| compound | system | method | remark | result |
|---|---|---|---|---|
| reaction Ru(cymene)(tmm)* + O* → Ru(cyclo[C(C(CH3)2)CHCHC(CH3)CHCH])(tmm)* + OH* on Ru(0001) precovered with 5.0 O per nm² | 1.59 nm² cell, cymene: p-cymene, tmm: trimethylenemethane | rev-vdW-DF2 | - | breaking C-H bond distance at the TS 1.56 Å; r(H···O) of the newly forming bond in the transition structure 1.08 Å; transition-state imaginary-mode wavenumber with immobile slab atoms, sign dropped 207 cm⁻¹; net QTAIM charge on the adsorbate in the transition state -0.18 e; change in forward activation energy on including zero-point energy -0.13 eV |
| CH3CH2OH* → CH2CH2OH* + H* on Cp-precovered Ir(111) (1.9 Cp/nm²) | 1.61 nm² cell | rev-vdW-DF2 | the layer has a lower arrangement that the search missed | breaking C-H bond distance at the TS 1.44 Å; transition-state imaginary-mode wavenumber with immobile slab atoms, sign dropped 810 cm⁻¹; net QTAIM charge on the adsorbate in the transition state 0.03 e; change in forward activation energy on including zero-point energy -0.13 eV |
| the reaction Rh(C2H4)2(acac)* + O* → Rh(CH3C(O)CHC(CH2)O)(C2H4)2* + OH* on Rh(100) | acac: acetylacetonate | rev-vdW-DF2 | - | breaking C-H bond distance at the TS 1.36 Å; r(H···O) of the newly forming bond in the transition structure 1.33 Å; transition-state imaginary-mode wavenumber with immobile slab atoms, sign dropped 1519 cm⁻¹; net QTAIM charge on the adsorbate in the transition state -1.06 e; change in forward activation energy on including zero-point energy -0.13 eV |